Within r2SCAN ΔSCF, a Zn atom (neighbours O at 1.95, 1.96, 2.04 and 2.17 Å; nearest metal Zn at 2.84 Å; 1.99 Å from the defect) at an O vacancy (charge +2; the missing O was bonded to 1 In, 1 Ga and 1 Zn; nearest metals Zn at 2.0 Å, Ga at 2.5 Å, In at 2.5 Å, Zn at 3.2 Å and Ga at 3.6 Å) in amorphous In-Ga-Zn oxide (In:Ga:Zn = 4:2:3) (remark: not checked against measurements; a learned potential made the glass; without the cell's charged background, about 0.2 eV higher per unit of positive charge) is found to have a core-electron binding energy shift ΔCEBE of Zn 2p from the Zn mean in the defect-free film of 1.10 eV.
The nearest metal to an H on metal at interstitial H (charge -1) in non-crystalline Ga-Zn oxide of metal composition Ga:Zn = 1:2 was studied in r2SCAN ΔSCF (remark: not checked against measurements; a learned potential made the glass; without the cell's charged background, about 0.2 eV higher per unit of positive charge; some sites include a lasting rearrangement of the glass; most sites probably have a lower form), where its avg. ΔBE(Zn 2p) (6 Zn sites, vs. mean Zn BE of the defect-free film) equals -0.01 eV, its Zn 2p BE shift vs. the defect-free film's Zn mean (lowest of 6 Zn sites) equals -0.37 eV and its shift in Zn 2p core-electron binding energy (ΔCEBE) from the Zn average of the film without defects, maximum of 6 zinc sites equals 0.50 eV.
Within HSE06 ΔSCF on r2SCAN geometries, a Zn atom (with a share of the trapped electrons; neighbours O at 1.92 and 1.97 Å; nearest metal Zn at 2.39 Å; 1.49 Å from the defect) at an O vacancy (charge 0; the missing O was bonded to 4 Zn; nearest metals Zn at 1.5 Å, Zn at 1.8 Å, Zn at 1.9 Å, Zn at 2.8 Å and Zn at 3.3 Å) in amorphous InGaZnO_x (In/Ga/Zn molar ratio 1/1/4) (remark: not checked against measurements; a learned potential made the glass) is found to have a core-electron binding energy shift ΔCEBE of Zn 2p from the Zn mean in the defect-free film of 0.65 eV.
A Zn atom (neighbours O at 1.94, 1.94, 1.98 and 2.07 Å; nearest metal Ga at 2.97 Å; 2.38 Å from the defect) at interstitial H (charge +1; as a hydroxyl; nearest metals Zn at 2.4 Å, Zn at 2.5 Å, In at 2.6 Å, Zn at 2.7 Å and Zn at 3.0 Å) in amorphous InGaZnO_x (In/Ga/Zn molar ratio 1/3/2) was studied in HSE06 ΔSCF on r2SCAN geometries (remark: not checked against measurements; a learned potential made the glass; without the cell's charged background, about 0.2 eV higher per unit of positive charge), where its core-electron binding energy shift ΔCEBE of Zn 2p from the Zn mean in the defect-free film equals 0.04 eV.
Within LAK ΔSCF on r2SCAN geometries, a Zn atom (neighbours O at 1.95, 2.01, 2.04 and 2.47 Å; H at 1.70 Å; nearest metal Zn at 3.01 Å; 1.7 Å from the defect) at an O vacancy holding one H (charge +1; as H on metal; the missing O was bonded to 2 In and 2 Zn; nearest metals Zn at 1.7 Å, Zn at 2.0 Å, In at 2.1 Å, In at 3.0 Å and In at 3.5 Å) in non-crystalline InGaZnO4 formed by cooling at 270 kelvin per picosecond (remark: not checked against measurements; a learned potential made the glass; without the cell's charged background, about 0.2 eV higher per unit of positive charge) is found to have a core-electron binding energy shift ΔCEBE of Zn 2p from the Zn mean in the defect-free film of 0.54 eV.
Within HSE06 ΔSCF on r2SCAN geometries, a Zn atom (neighbours O at 1.92, 1.95 and 1.96 Å; H at 1.63 Å; nearest metal Zn at 2.99 Å; 1.63 Å from the defect) at an O vacancy holding two H (charge +2; as one H on metal and a hydroxyl; the missing O was bonded to 2 Ga and 1 Zn; nearest metals Ga at 1.7 Å, Ga at 2.1 Å, Zn at 2.2 Å, Zn at 3.3 Å and Zn at 3.5 Å) in amorphous Ga-Zn oxide (Ga:Zn = 1:1) (remark: not checked against measurements; a learned potential made the glass; without the cell's charged background, about 0.2 eV higher per unit of positive charge) is found to have a core-electron binding energy shift ΔCEBE of Zn 2p from the Zn mean in the defect-free film of 0.60 eV.
Within LAK ΔSCF on r2SCAN geometries, a Zn atom (neighbours O at 1.90, 1.91 and 1.95 Å; H at 1.69 Å; nearest metal Zn at 2.96 Å; 1.69 Å from the defect) at an O vacancy holding one H (charge +1; as H on metal; the missing O was bonded to 2 In and 2 Zn; nearest metals Zn at 1.9 Å, In at 2.0 Å, In at 2.2 Å, Zn at 2.4 Å and Zn at 3.0 Å) in amorphous InGaZnO_x (In/Ga/Zn molar ratio 5/1/6) (remark: not checked against measurements; a learned potential made the glass; without the cell's charged background, about 0.2 eV higher per unit of positive charge) is found to have a core-electron binding energy shift ΔCEBE of Zn 2p from the Zn mean in the defect-free film of 0.34 eV.
Within HSE06 ΔSCF on r2SCAN geometries, a Zn atom (neighbours O at 1.91, 1.99, 1.99 and 2.01 Å; nearest metal Zn at 2.83 Å; 3.65 Å from the defect) at interstitial H (charge +1; as a hydroxyl; nearest metals Zn at 2.5 Å, Zn at 2.5 Å, Zn at 2.5 Å, In at 2.6 Å and In at 2.7 Å) in amorphous In-Ga-Zn oxide (In:Ga:Zn = 2:1:2) (remark: not checked against measurements; a learned potential made the glass; the structure isn't a minimum in HSE06; without the cell's charged background, about 0.2 eV higher per unit of positive charge) is found to have a core-electron binding energy shift ΔCEBE of Zn 2p from the Zn mean in the defect-free film of -0.08 eV.
Within r2SCAN ΔSCF, a Zn atom (with a share of the trapped electrons; neighbours O at 1.93 and 2.04 Å; nearest metal Zn at 2.48 Å; 2.03 Å from the defect) at an O vacancy holding one H (charge -1; as H on metal; the missing O was bonded to 1 In and 3 Zn; nearest metals Zn at 1.9 Å, Zn at 2.0 Å, Zn at 2.1 Å, In at 2.1 Å and Zn at 3.0 Å) in non-crystalline In-Zn oxide of metal composition In:Zn = 1:3 (remark: not checked against measurements; a learned potential made the glass; it may ionize in a larger cell; metals trap two of the electrons, and in HSE06 such forms are almost never as stable as charge +1; without the cell's charged background, about 0.2 eV higher per unit of positive charge) is found to have a core-electron binding energy shift ΔCEBE of Zn 2p from the Zn mean in the defect-free film of 0.44 eV.
Within r2SCAN ΔSCF, a Zn atom (neighbours O at 1.94, 2.01, 2.06, 2.10 and 2.22 Å; nearest metal Zn at 2.79 Å; 2.58 Å from the defect) at interstitial H (charge +1; as a hydroxyl; nearest metals Ga at 2.5 Å, Zn at 2.6 Å, Ga at 2.8 Å, Ga at 3.4 Å and Zn at 3.5 Å) in non-crystalline Ga-Zn oxide of metal composition Ga:Zn = 5:1 (remark: not checked against measurements; a learned potential made the glass; includes a lasting rearrangement of the glass; without the cell's charged background, about 0.2 eV higher per unit of positive charge) is found to have a core-electron binding energy shift ΔCEBE of Zn 2p from the Zn mean in the defect-free film of -0.21 eV.
Within HSE06 ΔSCF on r2SCAN geometries, a Zn atom (neighbours O at 1.83, 1.91 and 2.20 Å; H at 1.65 Å; nearest metal Ga at 2.74 Å; 1.65 Å from the defect) at an O vacancy holding one H (charge +1; as H on metal; the missing O was bonded to 1 In and 3 Zn; nearest metals Zn at 1.8 Å, In at 2.1 Å, Zn at 2.3 Å, Zn at 2.5 Å and Zn at 3.6 Å) in amorphous InGaZnO_x (In/Ga/Zn molar ratio 1/1/2) (remark: not checked against measurements; a learned potential made the glass; without the cell's charged background, about 0.2 eV higher per unit of positive charge) is found to have a core-electron binding energy shift ΔCEBE of Zn 2p from the Zn mean in the defect-free film of 0.37 eV.
Within LAK ΔSCF on r2SCAN geometries, a Zn atom (neighbours O at 1.90, 1.96, 2.00, 2.14 and 2.46 Å; nearest metal In at 2.90 Å) in amorphous In-Ga-Zn oxide (In:Ga:Zn = 10:1:1) (defect-free, quenched sample 1) (remark: not checked against measurements; a learned potential made the glass) is found to have a core-electron binding energy shift ΔCEBE of Zn 2p from the Zn mean in the defect-free film of -0.18 eV.